Computed values

trigonal GaGeO₃ [P3̄1m, No. 162]
functional: r2SCAN
volumetric mass density: 5.05 g/cm³
signed distance to the hull of all other phases (positive above): 46 meV per atom
cohesive energy (E_coh): 4.82 eV/atom